H₂O adsorbate on a clean ZrN(100) substrate, not dissociated, surface concentration 0.73E14 cm-2 by vdW-DF2 (remark: the same calculation in r2SCAN+rVV10 missed its lab check) => adsorption energy (negative if bound) -0.70 eV
H/InN(0001), with the reaction site excluded from the H coverage, reaction In(CH3)3(g) + NH2* → NH(In(CH3)2)* + CH4(g) (exchange with a surface group; the two bonds swap partners) at a surface In atom, H on 3 of every 4 surface atoms, including a neighbouring In, 1.30 nm² slab cell by HSE06-D3(BJ)//r²SCAN+rVV10 (remark: not checked against measurements; the surface rearranged as it relaxed) => adsorption energy before reaction (negative if bound) -0.73 eV, reaction energy (from the separated reactants to the separated products) -1.27 eV, reaction energy (from the separated reactants to the adsorbed products, before desorption) -1.67 eV, desorption energy of the gaseous product 0.40 eV